At the SevenNet-0 (machine-learned potential) level, monoclinic Tl2PbI3Cl (No. 8) (remark: doubtful: it relaxed to a cell whose proportions differ from the given one's by over 8%) shows a Hill-averaged shear modulus G_H of 2.75 GPa, an aggregate Young's modulus Y (VRH) of 7.54 GPa, a maximum zone-centre vibrational frequency of the computational cell of 142.2 cm⁻¹, a Poisson's ratio ν_H in the Hill approximation of 0.373, a polycrystalline longitudinal sound velocity of 1.599 km s⁻¹ and a v_t (polycrystal) of 0.720 km s⁻¹. According to DFT (r2SCAN), tetragonal CoAu3 (No. 123) (remark: not the ground state) has a total magnetic moment per atom of 0.53 μB/atom. At the DFT (r2SCAN) level, orthorhombic YSi (No. 63) (at the lattice parameters of LuSi) shows a calculated band gap of 0.00 eV. As measured, unstrained YSi (Cmcm) has a band gap of 0 eV (metallic, no gap). According to DFT-PBEsol, trigonal RaCaPd2O6 (No. 156) has a lowest optical phonon frequency at Γ (imaginary shown as negative) of -107.7 cm⁻¹, a mean high-frequency relative permittivity of 5.554 and a mean long-wavelength refractive index of 2.357. At the HSEsol level, cubic Ag7Pt (No. 225) shows a calculated band gap of 0.00 eV. At the r²SCAN+SOC level, hexagonal TaNbTe2 (No. 189) shows an atomic volume of 21.5 Å³/atom. According to DFT-PBEsol, tetragonal Mn2CoGa (No. 99) (remark: doubtful; without LO-TO splitting) has a maximum zone-center phonon frequency (no LO-TO splitting) of 277 cm⁻¹. At the optB88-vdW level, monoclinic KNaZnO2 (No. 15) (remark: doubtful: it includes the strain energy of another functional's geometry) shows an E_form of -1.60 eV atom⁻¹. According to DFT (r2SCAN), orthorhombic Ti4Pt3Cu (No. 47) has an electronic density of states near the Fermi level (within about 0.2 eV) of 1.051 states/eV per atom. According to DFT-PBEsol, BaCa4Cd (P4/mmm) (+3% biaxial strain in the (001) plane) (remark: doubtful) has a ΔE vs. the undeformed cell of 5.255 meV/atom. At the hybrid DFT (HSE06) level, monoclinic In2GaAlP3Sb (No. 8) shows a lowest optical phonon frequency at Γ (imaginary shown as negative) of 63.02 cm⁻¹. At the hybrid DFT (HSE06) level, monoclinic Fe2GaC (No. 12) (remark: not the ground state) shows an atomic volume of 10.6 Å³/atom.